Calculated properties

Task: estimate the AM05 result for rhombohedral RuFe3C4 [R3, #146] (-0.75% biaxial strain parallel to (11-20)) (remark: doubtful: the gap is so narrow that the bands may be inverted).
Answer: CBM effective mass 1.31 m_0

Task: estimate the DFT-PBEsol result for monoclinic In4Ga2P3As3 [Cm, #8] (under biaxial strain of -1.5% in the (001) plane, other dimensions fixed).
Answer: CBM effective mass 0.03 m_0

Q: What does WC give for NaAg4Br5 [C2/m] (+1.6% biaxial strain in the (001) plane)?
A: The CBM effective mass is 0.21 m_0.

Q: What does DFT (LDA) give for trigonal ordered In0.5Al0.25Ga0.25S0.25Se0.75 [P3m1, #156] (uniaxial strain ε = +1.6% along [1-100])?
A: The CBM effective mass is 0.10 m_0.

Task: estimate the DFT-PBE result for orthorhombic HInO2 [Pmn2_1, #31] (uniaxial strain ε = +3% along [001]).
Answer: CBM effective mass 0.24 m_0

Q: What does DFT-PBE give for K3TaNb2O9 [Cm] (-2% biaxial strain in the (100) plane)?
A: The CBM effective mass is 0.44 m_0.

Q: What does DFT-PBEsol give for hexagonal SiO2 [P6_222, #180] (uniaxial strain ε = -3.6% along [1-100])?
A: The CBM effective mass is 0.52 m_0.
When SiO2 (amorphous) is measured, the electron mass is 0.5 m_e (film, tunnelling effective mass, thermally grown thin oxide, Fowler-Nordheim tunnelling).

Task: estimate the DFT-PBE result for an isolated sheet of W3S5Se (+2.25% uniaxial strain along the shortest lattice vector, other dimensions fixed).
Answer: CBM effective mass 0.29 m_0

Q: What does optB88-vdW give for cubic KCaCl3?
A: The CBM effective mass is 0.45 m_0.

Q: What does DFT (LDA) give for hexagonal Lu2GaYO6 [P-6m2, #187]?
A: The CBM effective mass is 0.42 m_0.

Task: estimate the DFT-PBEsol result for monoclinic Tl2CO3 [C2/m, #12] (+4.5% biaxial strain parallel to (010)).
Answer: CBM effective mass 0.85 m_0

Task: estimate the DFT-PBE result for tetragonal KLiZrN2 [P-4m2, #115].
Answer: CBM effective mass 0.61 m_0